Simulation summary

Formula	Theory	Remark	Result
P-6c2 BaTiSi3O9(0001) on P-3m1 BaMg2Sb2(0001)	r²SCAN+rVV10 with HSE06 band edges	-	band offset VBM(BaTiSi3O9) − VBM(BaMg2Sb2) -3.99 eV; band offset CBM(BaTiSi3O9) − CBM(BaMg2Sb2) -0.0868 eV
NaHoS2(10-14)/AgCuS(010)	r²SCAN+rVV10 with HSE06 band edges	4f levels left out	band offset VBM(NaHoS2) − VBM(AgCuS) 0.173 eV; band offset CBM(NaHoS2) − CBM(AgCuS) 2.15 eV
KCl(100)/BaSiF6(10-10)	r²SCAN+rVV10 with HSE06 band edges	-	band offset VBM(KCl) − VBM(BaSiF6) 3.08 eV; band offset CBM(KCl) − CBM(BaSiF6) -0.644 eV
Pnma YF3(010) on Fm-3m RbCl(100)	r²SCAN+rVV10 with HSE06 band edges	-	band offset VBM(YF3) − VBM(RbCl) -2.70 eV; band offset CBM(YF3) − CBM(RbCl) 1.32 eV
CsF(110)/ZrSe2(0001)	r²SCAN+rVV10 with HSE06 band edges	-	band offset VBM(CsF) − VBM(ZrSe2) -1.26 eV; band offset CBM(CsF) − CBM(ZrSe2) 5.24 eV
CaTiO3(001)/KPrO2(10-14)	r²SCAN+rVV10 with HSE06 band edges	4f levels left out	band offset VBM(CaTiO3) − VBM(KPrO2) -0.533 eV; band offset CBM(CaTiO3) − CBM(KPrO2) -1.63 eV
BaSiO3(001)/CaF2(110)	r²SCAN+rVV10 with HSE06 band edges	-	band offset VBM(BaSiO3) − VBM(CaF2) 2.58 eV; band offset CBM(BaSiO3) − CBM(CaF2) -0.450 eV
Ho2O3(110)/tetragonal HfO2(100)	r²SCAN+rVV10 with HSE06 band edges	4f levels left out	band offset VBM(Ho2O3) − VBM(HfO2) -0.103 eV; band offset CBM(Ho2O3) − CBM(HfO2) -0.870 eV
RbCl(100)/AlN(11-20)	r²SCAN+rVV10 with HSE06 band edges	-	band offset VBM(RbCl) − VBM(AlN) -1.77 eV; band offset CBM(RbCl) − CBM(AlN) -1.12 eV
AlInP2(001) [zincblende (100)]/CoAsS(010)	r²SCAN+rVV10 with HSE06 band edges	-	band offset VBM(AlInP2) − VBM(CoAsS) 0.233 eV; band offset CBM(AlInP2) − CBM(CoAsS) 0.635 eV
NaInSe2(11-20)/SnO2(100)	r²SCAN+rVV10 with HSE06 band edges	-	band offset VBM(NaInSe2) − VBM(SnO2) 2.25 eV; band offset CBM(NaInSe2) − CBM(SnO2) 1.18 eV
P-3m1 MgAl2C2(0001) on Pnma LaBO3(011)	r²SCAN+rVV10 with HSE06 band edges	-	band offset VBM(MgAl2C2) − VBM(LaBO3) 5.17 eV; band offset CBM(MgAl2C2) − CBM(LaBO3) 0.966 eV
Ba2BiSbO6(11-20)/NbFeSb(110)	r²SCAN+rVV10 with HSE06 band edges	-	band offset VBM(Ba2BiSbO6) − VBM(NbFeSb) -1.34 eV; band offset CBM(Ba2BiSbO6) − CBM(NbFeSb) 0.104 eV
KNdTe2(10-14)/NdPdBi(100)	r²SCAN+rVV10 with HSE06 band edges	4f levels left out	band offset VBM(KNdTe2) − VBM(NdPdBi) -1.65 eV; band offset CBM(KNdTe2) − CBM(NdPdBi) -0.276 eV
BaWO4(101)/TiO2(101) [P4_2/mnm]	r²SCAN+rVV10 with HSE06 band edges	-	band offset VBM(BaWO4) − VBM(TiO2) -1.01 eV; band offset CBM(BaWO4) − CBM(TiO2) 1.83 eV
P63mc GaN(11-20) on P-4m2 Si3Ge(112) [diamond structure (110)]	r²SCAN+rVV10 with HSE06 band edges	-	band offset VBM(GaN) − VBM(Si3Ge) -1.88 eV; band offset CBM(GaN) − CBM(Si3Ge) 0.496 eV
InP(110)/Mg2GeO4(110)	r²SCAN+rVV10 with HSE06 band edges	-	band offset VBM(InP) − VBM(Mg2GeO4) 2.63 eV; band offset CBM(InP) − CBM(Mg2GeO4) -1.23 eV
La2Hf2O7(110)/YScO3(100)	r²SCAN+rVV10 with HSE06 band edges	-	band offset VBM(La2Hf2O7) − VBM(YScO3) 0.257 eV; band offset CBM(La2Hf2O7) − CBM(YScO3) -0.142 eV
Cu2CdGeTe4(103)/Si(100), fit 2	r²SCAN+rVV10 with HSE06 band edges	-	band offset VBM(Cu2CdGeTe4) − VBM(Si) 0.438 eV; band offset CBM(Cu2CdGeTe4) − CBM(Si) -0.153 eV
I-42d CuBS2(101) on P212121 ZnO2H2(001)	r²SCAN+rVV10 with HSE06 band edges	-	band offset VBM(CuBS2) − VBM(ZnO2H2) 2.15 eV; band offset CBM(CuBS2) − CBM(ZnO2H2) -0.0318 eV
Fm-3m NaCl(100) on Fm-3m AgCl(100)	r²SCAN+rVV10 with HSE06 band edges	-	band offset VBM(NaCl) − VBM(AgCl) -1.84 eV; band offset CBM(NaCl) − CBM(AgCl) 2.48 eV
NaI(100)/RuTe2(100)	r²SCAN+rVV10 with HSE06 band edges	-	band offset VBM(NaI) − VBM(RuTe2) -1.42 eV; band offset CBM(NaI) − CBM(RuTe2) 2.35 eV
HgCdO2(100)/SnO2(110)	r²SCAN+rVV10 with HSE06 band edges	-	band offset VBM(HgCdO2) − VBM(SnO2) 1.92 eV; band offset CBM(HgCdO2) − CBM(SnO2) 0.914 eV
Sr3Sn2O7(100)/Ba2SnO4(001)	r²SCAN+rVV10 with HSE06 band edges	-	band offset VBM(Sr3Sn2O7) − VBM(Ba2SnO4) -0.110 eV; band offset CBM(Sr3Sn2O7) − CBM(Ba2SnO4) -0.401 eV